DFT results

Compound, System, Method, Remark, Ga 2p core-level binding energy shift relative to the Ga average in the defect-free film [eV]
amorphous In-Ga oxide (In:Ga = 1:2), "Ga atom (with a share of the trapped electrons; neighbours O at 1.92, 1.94, 2.04 and 2.21 Å; nearest metal Ga at 2.64 Å; 1.66 Å from the defect) at an O vacancy (charge 0; the missing O was bonded to 1 In and 3 Ga; nearest metals Ga at 1.6 Å, Ga at 1.7 Å, Ga at 2.3 Å, In at 2.7 Å and Ga at 3.2 Å)", LAK ΔSCF on r2SCAN geometries, not checked against measurements; a learned potential made the glass, -0.34
amorphous ternary oxide containing gallium and zinc in a mole ratio of 2 to 1, "Ga atom (neighbours O at 1.87, 1.88, 1.99 and 2.00 Å; H at 1.63 Å; nearest metal Ga at 2.89 Å; 1.63 Å from the defect) at an O vacancy holding one H (charge -1; as H on metal; the missing O was bonded to 2 Ga and 1 Zn; nearest metals Zn at 1.8 Å, Ga at 1.8 Å, Ga at 2.4 Å, Ga at 3.0 Å and Ga at 3.2 Å)", r2SCAN ΔSCF, "not checked against measurements; a learned potential made the glass; it may ionize in a larger cell; metals trap two of the electrons; without the cell's charged background, about 0.2 eV higher per unit of positive charge", -0.15
amorphous In-Ga-Zn oxide (In:Ga:Zn = 1:4:1), "Ga atom (with a share of the trapped electrons; neighbours O at 1.88, 1.95 and 1.95 Å; nearest metal In at 3.01 Å; 1.35 Å from the defect) at an O vacancy (charge 0; the missing O was bonded to 1 In and 2 Ga; nearest metals Ga at 1.3 Å, In at 1.9 Å, Ga at 2.0 Å, Zn at 3.3 Å and Ga at 3.4 Å)", HSE06 ΔSCF on r2SCAN geometries, not checked against measurements; a learned potential made the glass, -0.44
amorphous ternary oxide containing indium and gallium in a mole ratio of 2 to 1, "Ga atom (neighbours O at 1.87, 1.91, 1.96 and 2.24 Å; H at 1.64 Å; nearest metal Ga at 2.81 Å; 1.64 Å from the defect) at an O vacancy holding one H (charge +1; as H on metal; the missing O was bonded to 2 In and 2 Ga; nearest metals Ga at 1.8 Å, In at 2.2 Å, Ga at 2.3 Å, In at 2.4 Å and Ga at 3.4 Å)", r2SCAN ΔSCF, "not checked against measurements; a learned potential made the glass; the structure isn't a minimum in HSE06; without the cell's charged background, about 0.2 eV higher per unit of positive charge", 0.16